{"compound": "Zr3IrGa5", "space_group": "P-62m", "method": "r2SCAN", "elastic constant (C11) [GPa]": 219, "elastic constant (C12) [GPa]": 85.2, "elastic constant (C13) [GPa]": 101, "elastic constant (C33) [GPa]": 232, "elastic constant (C44) [GPa]": 108}
{"compound": "Rh2In2Sn", "space_group": "P-3m1", "method": "r2SCAN", "elastic constant (C11) [GPa]": 206, "elastic constant (C12) [GPa]": 103, "elastic constant (C13) [GPa]": 92.8, "elastic constant (C33) [GPa]": 226, "elastic constant (C44) [GPa]": 55.4, "elastic constant (C14) [GPa]": -1.8}
{"compound": "BaNi2Si", "space_group": "Pmmn", "method": "r2SCAN", "elastic constant (C44) [GPa]": 11.0, "elastic constant (C55) [GPa]": 8.3, "elastic constant (C66) [GPa]": 50.4}
{"compound": "Gd2Fe17N3", "space_group": "R-3m", "method": "r2SCAN", "elastic constant (C11) [GPa]": 256, "elastic constant (C12) [GPa]": 92.2, "elastic constant (C13) [GPa]": 92.6, "elastic constant (C33) [GPa]": 323, "elastic constant (C44) [GPa]": 85.3, "elastic constant (C14) [GPa]": -0.5}
{"compound": "orthoferrite SmFeO3", "method": "r2SCAN+U", "elastic constant (C44) [GPa]": 94.4, "elastic constant (C55) [GPa]": 82.4, "elastic constant (C66) [GPa]": 116}
{"compound": "Ag2NiSnF8", "space_group": "P2/m", "method": "r2SCAN+U", "elastic constant (C11) [GPa]": 26.5, "elastic constant (C12) [GPa]": 17.6, "elastic constant (C13) [GPa]": 32.6, "elastic constant (C22) [GPa]": 92.1, "elastic constant (C23) [GPa]": 24.1, "elastic constant (C33) [GPa]": 44.9}
{"compound": "ZnIn5Te8", "space_group": "C2", "method": "r2SCAN+rVV10", "elastic constant (C46) [GPa]": -0.3}
{"compound": "Zr3Ti2Al4", "space_group": "C2/m", "method": "r2SCAN", "elastic constant (C44) [GPa]": 66.4, "elastic constant (C55) [GPa]": 75.8, "elastic constant (C66) [GPa]": 96.0, "elastic constant (C15) [GPa]": -7.6, "elastic constant (C25) [GPa]": -2.5, "elastic constant (C35) [GPa]": -16.6}
{"compound": "SrHfPt2Al", "space_group": "I-4m2", "method": "r2SCAN", "elastic constant (C11) [GPa]": 129, "elastic constant (C12) [GPa]": 93.6, "elastic constant (C13) [GPa]": 81.8, "elastic constant (C33) [GPa]": 150, "elastic constant (C44) [GPa]": 34.6, "elastic constant (C66) [GPa]": 49.7}
{"compound": "MgNi4In", "space_group": "F-43m", "method": "r2SCAN", "elastic constant (C11) [GPa]": 220, "elastic constant (C12) [GPa]": 114, "elastic constant (C44) [GPa]": 59.6}
{"compound": "Ba2InSbO", "space_group": "P21/m", "method": "r2SCAN+rVV10", "elastic constant (C44) [GPa]": 31.8, "elastic constant (C55) [GPa]": 10.3, "elastic constant (C66) [GPa]": 22.6, "elastic constant (C15) [GPa]": 3.2, "elastic constant (C25) [GPa]": -1.1, "elastic constant (C35) [GPa]": 4.0}
{"compound": "C14H26N2O12Zn", "space_group": "P-1", "method": "r2SCAN+rVV10", "elastic constant (C45) [GPa]": 6.0, "elastic constant (C46) [GPa]": -5.2, "elastic constant (C56) [GPa]": -1.1}
{"compound": "NaFeS2", "space_group": "C2/m", "method": "r2SCAN+rVV10", "remark": "elastically unstable", "elastic constant (C46) [GPa]": 3.3}
{"compound": "Nb6Mo5Pd", "space_group": "Immm", "method": "r2SCAN", "elastic constant (C11) [GPa]": 329, "elastic constant (C12) [GPa]": 139, "elastic constant (C13) [GPa]": 189, "elastic constant (C22) [GPa]": 381, "elastic constant (C23) [GPa]": 139, "elastic constant (C33) [GPa]": 332}
{"compound": "CeNbO4", "space_group": "C2/c", "method": "r2SCAN+U", "elastic constant (C11) [GPa]": 188, "elastic constant (C12) [GPa]": 53.5, "elastic constant (C13) [GPa]": 115, "elastic constant (C22) [GPa]": 177, "elastic constant (C23) [GPa]": 92.2, "elastic constant (C33) [GPa]": 249}
{"compound": "CsHgAsSe3", "space_group": "P21/c", "method": "r2SCAN+rVV10", "elastic constant (C11) [GPa]": 42.5, "elastic constant (C12) [GPa]": 9.3, "elastic constant (C13) [GPa]": 7.2, "elastic constant (C22) [GPa]": 25.9, "elastic constant (C23) [GPa]": 7.0, "elastic constant (C33) [GPa]": 35.1}